Simulation summary

CuSi2P3 [Cc]; r2SCAN; lattice thermal conductivity along the a axis at 300 K from the Boltzmann transport equation with r2SCAN 25.99 W m-1 K-1; κph(300 K) parallel to b from the Peierls–Boltzmann equation at the r²SCAN level 22.62 W m-1 K-1; lattice thermal conductivity κL in the c direction at 300 K from the phonon BTE with the r2SCAN functional 24.63 W m-1 K-1; thermal-conductivity-weighted median phonon mean free path at 300 K from r2SCAN BTE calculations 511.2 nm; isotopically pure average lattice thermal conductivity at 300 K (r2SCAN, BTE) 24.79 W m-1 K-1; r2SCAN four-phonon scattering fraction for heat-carrying modes at 300 K 4.77 %